Computed values

compound, case, functional, force pulling the ZnF back (at 13.54 fs) [eV/Å], force pulling the ZnF back (at 24.92 fs) [eV/Å], force pulling the ZnF back (at 40.88 fs) [eV/Å], force pulling the ZnF back (at 62.09 fs) [eV/Å], force pulling the ZnF back (at 88.87 fs) [eV/Å], force pulling the ZnF back (at 124.86 fs) [eV/Å]
"wurtzite ZnO(10-10), initially bare, with O replaced by 2 F at 0.7 per nm²", "recoil ejection of ZnF from the surface, kick along the outward normal to the group ZnF as a whole with ligands that it shared with its neighbours, which has 2 Zn-O, 1 Zn-F and 1 F-Zn bonds to the surface and whose Zn lies 1.36 Å below the highest atom, 1.34 nm² cell at 0 K, one trajectory after a recoil of 8.314 eV", r²SCAN molecular dynamics, 3.33, 3.72, 3.40, 2.91, 1.37, 0.19